First-principles data

Task: estimate the r2SCAN meta-GGA result for NpPuN3 (space group C2/m).
Answer: ⟨V_Bader⟩(Np) 16.6 Å³, ⟨V_Bader⟩(Pu) 19.4 Å³ and ⟨V_Bader⟩(N) 13.5 Å³

Task: estimate the r2SCAN meta-GGA result for Y₂AgGa₂ (space group P4/mbm).
Answer: ε2^inter(3 eV) 9.5 and ε2^inter(5 eV) 8.8